an unsupported 6-cation-layer slab model of the rutile (P42/mnm) GeO2 (101) surface (2×1 cell, on both faces each of 1 O replaced by 2 Cl, 46 Å² cell) was studied in r²SCAN+rVV10 (remark: not checked against measurements), where its surface formation energy (mean of both faces, relative to the crystal and free HCl and H2O at 0 K) equals 1.5 J m⁻², its energy above bulk rutile (P42/mnm) plus free HCl and H2O at 0 K equals 357.6 meV per cation, its formation energy of the Cl-substituted slab from the clean slab and HCl with loss of H2O, per O replaced by 2 Cl (negative if favourable) equals -1.679 eV, its abs(E_vac(top face) − E_vac(bottom face)) equals 0.05 eV and its Δ(E_vac − E_VBM) relative to the bare film (bulk VBM, mean of the two faces) equals 0.56 eV. an M-phase (P21/c) Hf0.5Zr0.5O2 (011) film with 8 layers of metal ions and vacuum on both sides (1 HF adsorbed on each side of the slab per 38 Å² cell, alternating Hf and Zr cation planes) was studied in r²SCAN on r²SCAN+rVV10 geometries (remark: not checked against measurements), where its surface formation energy (mean of both faces, relative to the crystal and free HF at 0 K) equals 0.4 J m⁻², its energy with respect to the bulk monoclinic (P21/c) phase and isolated HF at 0 K equals 128.7 meV per cation and its E_ads per HF on the clean slab (negative if exothermic) equals -2.880 eV. a free-standing (0001) La2O3 slab (hexagonal, P-3m1) comprising 4 cation layers (3.9 × 3.9 × 6.1 Å cell setting, 2×2 lateral supercell, uptake of 1 NH3 per 53 Å² of each surface) was studied in HSE06 on r²SCAN+rVV10 geometries (remark: not checked against measurements), where its surface formation energy (mean of both faces, relative to the crystal and free NH3 at 0 K) equals 0.6 J m⁻², its relative energy with respect to bulk hexagonal P-3m1 and gas-phase NH3 at 0 K equals 245.1 meV per cation and its E_ads per NH3 on the clean slab (negative if exothermic) equals -0.456 eV. Within r²SCAN+rVV10, a substrate-free HfO2 film with a thickness of 6 cation layers, cut parallel to the (010) plane of the polar Pca21 crystal (1 by 2 cell, nothing adsorbed on either side, c is the polar direction) (remark: not checked against measurements; it may have no barrier to the lower form; only metastable) is found to have a surface formation energy (mean of both faces) of 2.3 J m⁻², a relative energy ΔE referenced to monoclinic P21/c bulk of 682.8 meV per cation, an energy relative to the most stable structure found for this film of 82 meV per cation and an abs(E_vac(top face) − E_vac(bottom face)) of 0.00 eV. Within PBEsol in Quantum ESPRESSO on r²SCAN+rVV10 geometries, an unsupported 3-cation-layer slab model of the rutile (P42/mnm) SnO2 (101) surface (no adsorbates) (remark: not checked against measurements) is found to have a surface formation energy (mean of both faces) of 1.6 J m⁻².